{"compound": "Ge2BiSbTe5", "space_group": "No. 8", "system": "(010)-oriented surface, 12.1 Å film", "method": "DFT (PBEsol)", "surface energy γ [J m⁻²]": 0.21}
{"compound": "columbite titania", "system": "(001)-oriented surface, 4.9 Å film", "method": "DFT-LDA", "surface energy γ [J m⁻²]": 1.35, "experiment": "TiO2 (rutile, P42/mnm): mean surface energy 2.2 J/m² (surface enthalpy)"}
{"compound": "zinc silicon nitride", "space_group": "No. 160", "system": "(11-20)-oriented surface, 6.1 Å film", "method": "PET-OMAD-S+D3(BJ) (machine-learned potential)", "surface energy γ [J m⁻²]": 1.66}
{"compound": "Zr4CN3", "space_group": "No. 12", "system": "(010)-oriented surface, 6.5 Å film", "method": "DFT (PBE)", "remark": "doubtful: it includes the strain energy of another functional's geometry", "surface energy γ [J m⁻²]": 2.92}
{"compound": "orthorhombic dicalcium stannide", "system": "(001)-oriented surface, 14.4 Å film", "method": "PET-OMAD-S (machine-learned potential)", "surface energy γ [J m⁻²]": 0.96}
{"compound": "TaNbB2", "space_group": "Amm2", "system": "(010) surface, 6.5 Å film", "method": "DFT (PBEsol)", "surface energy γ [J m⁻²]": 4.34}
{"compound": "Ti", "space_group": "P6/mmm", "system": "(10-10) surface, 18.5 Å film", "method": "rev-vdW-DF2", "remark": "doubtful: it includes the strain energy of another functional's geometry", "surface energy γ [J m⁻²]": 2.56, "experiment": "Ti (P63/mmc): mean surface energy 1.7 J/m²"}
{"compound": "FeB-type hafnium monosilicide", "system": "(100)-oriented surface, 6.8 Å film", "method": "DFT (PBEsol)", "surface energy γ [J m⁻²]": 2.65}
{"compound": "alpha-tantalum hemicarbide", "space_group": "No. 164", "system": "(10-10)-oriented surface, 10.8 Å film", "method": "DFT (PBEsol)", "remark": "doubtful: it includes the strain energy of another functional's geometry", "surface energy γ [J m⁻²]": 4.09}
{"compound": "MgSnP2", "space_group": "No. 122", "system": "(110)-oriented surface, 8.4 Å film", "method": "DFT (PBE)", "surface energy γ [J m⁻²]": 0.67}
{"compound": "Ga3AsSb2", "space_group": "No. 44", "system": "(010)-oriented surface, 19.0 Å film", "method": "PET-MAD-S 1.6 (machine-learned potential)", "surface energy γ [J m⁻²]": 0.55}
{"compound": "SnO2", "space_group": "P3221", "system": "(0001) surface, 6.4 Å film", "method": "DFT (PBE)", "surface energy γ [J m⁻²]": 0.78}
{"compound": "rock-salt hafnium mononitride", "system": "(001)-oriented surface, 9.0 Å film", "method": "DFT (PBEsol)", "surface energy γ [J m⁻²]": 1.79}
{"compound": "In2AlP2As", "space_group": "No. 156", "system": "(11-20)-oriented surface, 6.2 Å film", "method": "DFT (PBE)", "surface energy γ [J m⁻²]": 0.60}
{"compound": "HfTi5N6", "space_group": "No. 12", "system": "(100)-oriented surface, 9.0 Å film", "method": "DFT (PBE)", "remark": "doubtful: it includes the strain energy of another functional's geometry", "surface energy γ [J m⁻²]": 2.76}
{"compound": "YScN2", "space_group": "No. 123", "system": "(110)-oriented surface, 21.3 Å film", "method": "PET-OMat-S (machine-learned potential)", "surface energy γ [J m⁻²]": 0.93}
{"compound": "SiGeN2O", "space_group": "No. 4", "system": "(100)-oriented surface, 4.8 Å film", "method": "r2SCAN meta-GGA", "surface energy γ [J m⁻²]": 1.79}
{"compound": "ordered Sc0.75Al0.25N", "space_group": "No. 11", "system": "(010)-oriented surface, 7.7 Å film", "method": "SCAN", "remark": "doubtful: it includes the strain energy of another functional's geometry", "surface energy γ [J m⁻²]": 2.94}
{"compound": "YNi2Ge2", "space_group": "No. 139", "system": "(100)-oriented surface, 6.1 Å film", "method": "DFT (PBE)", "surface energy γ [J m⁻²]": 1.50}
{"compound": "SrCdGeTe4", "space_group": "P-42m", "system": "(100) surface, 4.2 Å film", "method": "PET-OMat-S+D3(BJ) (machine-learned potential)", "surface energy γ [J m⁻²]": 0.33}
{"compound": "Ti2ZrCN2", "space_group": "No. 156", "system": "(11-20)-oriented surface, 6.2 Å film", "method": "r2SCAN meta-GGA", "remark": "doubtful: it includes the strain energy of another functional's geometry", "surface energy γ [J m⁻²]": 2.99}
{"compound": "ordered HgS0.5Se0.5", "space_group": "No. 26", "system": "(110)-oriented surface, 7.4 Å film", "method": "DFT-LDA", "remark": "doubtful: it includes the strain energy of another functional's geometry", "surface energy γ [J m⁻²]": 0.33}
{"compound": "NiPt", "space_group": "No. 187", "system": "(11-20)-oriented surface, 5.4 Å film", "method": "r2SCAN meta-GGA", "remark": "doubtful: it includes the strain energy of another functional's geometry", "surface energy γ [J m⁻²]": 2.02}
{"compound": "ScGaAlN3", "space_group": "No. 156", "system": "(11-20)-oriented surface, 4.6 Å film", "method": "DFT (PBEsol)", "remark": "doubtful: it includes the strain energy of another functional's geometry", "surface energy γ [J m⁻²]": 2.80}